According to PBEsol, a CoCu2(001) slab in No. 139 (16.5 Å thick) has a surface energy of 1.88 J/m².
According to MACE-MPA-0 (machine-learned potential), Al6SbP2As3 in No. 8 has a shear modulus (Hill average) of 36.45 GPa, a Young's modulus (Hill average) of 95.12 GPa, a highest zone-centre vibration of the computed cell of 394.4 cm⁻¹ and an energy of mixing from Al2PAs and Al2SbAs in the R3m structure of 0.893 meV/atom.
At the PET-OMAD-S (machine-learned potential) level, InGa2AlAs4 in No. 8 shows a formation energy of -0.30 eV per atom.
According to r2SCAN+rVV10, the neutral In vacancy (site 2 of 2) in Sc4In3N7 in No. 12 (28-atom cell, chemical potentials of the pure elements) (remark: doubtful: it includes the strain energy of another functional's geometry) has a formation energy of 5.46 eV.
At the RPBE level, an anatase hafnia(001) slab (13.1 Å thick) shows an ionization potential of 5.73 eV.
At the MACE-MPA-0 (machine-learned potential) level, the (110) facet of CdO (cadmium oxide) in No. 225 (11.7 Å thick) shows a surface energy of 1.09 J/m². As measured, CdO (Fm-3m) has a mean surface energy of 0.5 J/m² (rough surface enthalpy from heat of dissolution of powder, heat of solution calorimetry).
According to PBEsol, Sr2ZrSnO6 in No. 123 has a volume of 13.7 Å³ per atom.
At the PBE level, Ba2SeS in No. 123 shows a volume of 35.1 Å³ per atom.